Within DFT-HSE06, NaGa(TeO3)2 [Pbca] is found to have a theoretical lowest direct bandgap of 4.36 eV, a theoretical E_g^SOC of 4.32 eV and a theoretical minimum direct band gap with spin-orbit coupling of 4.32 eV.
Within r²SCAN+rVV10, Cs2TmLuS4 [P-3m1] is found to have a cell volume per atom of 27.4 A^3/atom.
C13H19ClO3 [#4] was studied in r²SCAN+rVV10, where its minimum carbon–hydrogen bond distance d_min equals 1.09 Å, its minimum carbon–oxygen bond distance d_min equals 1.21 Å, its C–C nearest-neighbor distance equals 1.51 Å and its minimum carbon–chlorine bond distance d_min equals 1.80 Å.
PaRuPH [#129] was studied in DFT-r2SCAN, where its ΔH_f equals -0.91 eV/atom.
Ca4PS2Cl [#139] was studied in DFT-r2SCAN, where its P 3p orbital occupancy per atom equals 5.0, its barycentre of the filled part of the P 3p band referenced to the valence band edge E_v equals -0.62 eV, its S 3p orbital occupancy per atom equals 5.4, its barycentre of the filled part of the S 3p band referenced to the valence band edge E_v equals -2.39 eV, its Cl 3p orbital occupancy per atom equals 5.7 and its barycentre of the filled part of the Cl 3p band referenced to the valence band edge E_v equals -5.36 eV.
the palladium lead antimonide Pd5PbSb [#123] was studied in DFT-r2SCAN, where its interband contribution to ε_2 at 0.5 eV equals 48, its interband contribution to ε_2 at 0.75 eV equals 46, its interband contribution to ε_2 at 1 eV equals 44, its interband contribution to ε_2 at 1.25 eV equals 31, its interband contribution to ε_2 at 1.5 eV equals 36 and its interband contribution to ε_2 at 2 eV equals 21.
Within r²SCAN shifted to the HSE06 gap, NaAmP2S6 [#2] is found to have a n_∞ of 2.27, an optical permittivity ε_opt of 5.14, an index of refraction at 589 nm of 2.34, a Δn (long-wavelength limit) of 0.206, a birefringence (λ = 589 nm) of 0.357 and an absorption threshold for vertical transitions at α = 1 μm⁻¹ of 1.77 eV.
intermetallic ZrCuAuAl [#187] was studied in DFT-r2SCAN, where its average atomic basin volume of zirconium from Bader analysis equals 14.3 Å3, its average atomic basin volume of copper from Bader analysis equals 17.0 Å3, its average atomic basin volume of gold from Bader analysis equals 26.4 Å3 and its average atomic basin volume of aluminum from Bader analysis equals 9.9 Å3.